Computed values

InGaZnO4 (amorphous), O atom (bonded to 2 Ga and 1 Zn; 3.03 Å from the defect) at an O vacancy holding one H (charge +1; as H on metal; the missing O was bonded to 1 Ga and 3 Zn; nearest metals Zn at 1.8 Å, Zn at 1.9 Å, Zn at 2.6 Å, Ga at 3.0 Å and In at 3.4 Å) | r2SCAN (remark: not checked against measurements; a learned potential made the glass; without the cell's charged background, about 0.2 eV higher per unit of positive charge; with the core hole its sign may differ) | ΔE_B(O 1s, initial state) with respect to the pristine-film O average -0.54 eV | change in the atom's initial-state O 1s binding energy on introducing the defect 0.00 eV